According to r²SCAN+rVV10, cubic Cr$_3$O$_4$ in Fd-3m (at p = 8 GPa) has a net magnetic moment of 0.29 μB/atom.

At the PBEsol level, C16 Zr$_2$Ni shows a density of states within about 0.2 eV of the Fermi level of 1.087 states/eV per atom.

According to PET-OMat-S (machine-learned potential), B1 CdO (uniaxial [110] strain of +1.6%, laterally clamped) has a lowest optical phonon at the zone centre (negative if imaginary) of 208.6 cm⁻¹.

According to PBEsol, hexagonal InBSi in P6$_3$/mmc has a volume of 16.5 Å³/atom.

According to PBEsol, orthorhombic CuAuBrI in Pmm2 (remark: doubtful) has a lattice constant c of 6.044 Å.

At the PET-OMat-S (machine-learned potential) level, Li3Cu5 in P3m1 shows a shear modulus (Hill average) of 24.50 GPa, a Young's modulus (Hill average) of 65.89 GPa, an elastic constant C11 of 117.5 GPa, an elastic constant C12 of 68.41 GPa, an elastic constant C13 of 34.01 GPa and an elastic constant C33 of 129.8 GPa.

According to PBE, cubic GaSn$_3$ in Fm-3m (at p = 3 GPa) has a volume of 24.7 Å³/atom.

According to PBEsol, orthorhombic ordered Mg$_{0.5}$Cd$_{0.5}$GaAlO$_4$ in Imm2 (uniaxial strain ε = -2% along [100]) has a mean electron effective mass of 0.29 m_e.

According to PBEsol, cubic Nb$_2$CN in Fd-3m has a density of states within about 0.4 eV of the Fermi level of 0.360 states/eV per atom and an energy relative to the Imma order of -9.334 meV/atom.

At the r2SCAN level, antifluorite Li2Te in Fm-3m (at 1 GPa) shows a computed band gap of 2.87 eV.

According to PET-MAD-S 1.6 (machine-learned potential), cubic In$_2$S in Pn-3m (remark: without LO-TO splitting) has a highest zone-center phonon frequency of 164 cm-1.

According to r2SCAN, MgCdCu2O4 in P4mm has a density of states within about 0.2 eV of the Fermi level of 0.225 states/eV per atom.

According to PET-OMat-S (machine-learned potential), MnCoPtNi5 in Pmmm (-1.5% biaxial strain in the (001) plane) has an energy relative to the unstrained cell of 5.883 meV/atom and a mean in-plane stress, positive in tension of -5.429 GPa.

At the PBEsol level, tetragonal strontium zirconium iridium oxide Sr₃ZrIrO₇ in I4mm, no. 107 shows a formation energy of -2.54 eV/atom.

At the r2SCAN level, monoclinic Hf$_2$VPtSi$_4$ in Pm (uniaxial strain ε = +1% along [100]) shows a lattice constant a of 5.130 Å, a lattice constant b of 3.593 Å, a lattice constant c of 6.953 Å, a density of 9.295 g/cm³, a mean distance to the nearest neighbour of 2.497 Å and a shortest distance from V to its first shell of neighbours of 2.504 Å.

According to PBE+U, orthorhombic Rb$_2$MnGe$_2$O$_6$ in C222$_1$ has a volume of 17.8 Å³/atom.

According to r²SCAN+D3(BJ), hexagonal ordered W$_{0.5}$Mo$_{0.5}$SeTe in P-6m2 (biaxial ε$_∥$ = -0.75%, (0001) plane) has a volume of 22.6 Å³/atom.

According to PBE+D3(BJ), monoclinic ordered Hf$_{0.5}$Zr$_{0.5}$F$_4$ in P2 (remark: without LO-TO splitting) has a highest zone-center phonon frequency of 544 cm-1.

According to PBEsol, Hf4SnGeSi2O16 in P-4m2 (+1.6% uniaxial strain along [001]) has a mean transverse strain of -0.490 %.

At the PBE level, monoclinic ordered W$_{0.5}$Mo$_{0.5}$O$_3$ in P2$_1$ (uniaxial strain ε = -1.5% along [010]) (remark: doubtful) shows a mean electron effective mass of 0.58 m_e.

According to LDA, GeSn6C in Pm has a density of states within about 0.2 eV of the Fermi level of 0.222 states/eV per atom, a shear modulus (Hill average) of 26.12 GPa and a Young's modulus (Hill average) of 67.66 GPa.

According to MS2, orthorhombic CoNiAl$_2$ in Imm2 (remark: doubtful: it includes the strain energy of another functional's geometry) has a formation energy of -0.66 eV/atom.

At the PBE level, hexagonal PdCo$_2$IrGe$_2$ in P-6m2 shows a density of states within about 0.2 eV of the Fermi level of 0.854 states/eV per atom, a spin polarisation near the Fermi level of -37.94 % and a largest spin moment on one atom of 1.193 μB.

At the LDA+U level, trigonal H$_2$NiO$_2$ in P-3m1 (+1.5% biaxial (0001) strain at constant perpendicular cell length) shows a net magnetic moment of 0.40 μB/atom.